First-principles data

RhTa [Pmma, no. 51] by HSE06 -> calculated band gap 0.0 eV; vs measured: RhTa (phase not stated): band gap = 0 eV (a metal, no gap)
BiSn3Cu4 [Pmm2, no. 25] by r²SCAN+SOC -> density of states within about 0.4 eV of the Fermi level 0.351 states/eV per atom